Simulation summary

Within HSE06 ΔSCF on r²SCAN geometries, a magnesium-on-aluminum substitution next to a titanium-on-aluminum substitution in aluminum nitride (AlN) (charge 0, atom: Mg with 4 N at 2.01 to 2.07 Å, part of the defect) (remark: such values missed their lab check, which had only other elements; the frozen core may make Mg's shifts 10 to 20% too large) is found to have a Mg 2p XPS chemical shift vs. Mg on the Al site (q = -1) of 0.66 eV.
Within r²SCAN ΔSCF, a magnesium-on-copper substitution next to a sodium-on-copper substitution in cuprous oxide (Cu2O) (No. 224) (charge +1, atom: Mg with 4 O at 1.96 to 2.07 Å, part of the defect) (remark: such values missed their lab check, which had only other elements; the frozen core may make Mg's shifts 10 to 20% too large) is found to have a Mg 2p XPS chemical shift vs. Mg on the Cu site (q = +1) of -0.12 eV, an initial-state component of the Mg 2p XPS chemical shift, referenced to magnesium substituting for copper in the +1 charge state of -0.12 eV and a final-state relaxation contribution to the Mg 2p BE shift (reference: Mg on the Cu sublattice at charge +1) of 0.00 eV.
A magnesium-on-boron substitution next to a magnesium-on-boron substitution in h-boron nitride (at the measured lattice, charge 0, atom: Mg with 5 N at 1.95 to 2.43 Å and 2 B at 2.34 to 2.43 Å, part of the defect) was studied in r²SCAN ΔSCF (remark: such values missed their lab check, which had only other elements; the frozen core may make Mg's shifts 10 to 20% too large), where its Mg 2p XPS chemical shift vs. Mg on the B site (q = -1) equals 2.80 eV, its initial-state component of the Mg 2p XPS chemical shift, referenced to magnesium substituting for boron in the -1 charge state equals 2.76 eV and its final-state relaxation contribution to the Mg 2p BE shift (reference: Mg on the B sublattice at charge -1) equals 0.04 eV.
Within r²SCAN ΔSCF, a silver-on-zinc substitution next to a magnesium-on-zinc substitution in zinc oxide (ZnO) (charge -1, atom: Mg with 4 O at 1.91 to 1.96 Å, part of the defect) (remark: such values missed their lab check, which had only other elements; the frozen core may make Mg's shifts 10 to 20% too large) is found to have a Mg 2p XPS chemical shift vs. Mg on the Zn site (q = 0) of -0.55 eV, an initial-state component of the Mg 2p XPS chemical shift, referenced to magnesium substituting for zinc in the 0 charge state of -0.52 eV and a final-state relaxation contribution to the Mg 2p BE shift (reference: Mg on the Zn sublattice at charge 0) of -0.03 eV.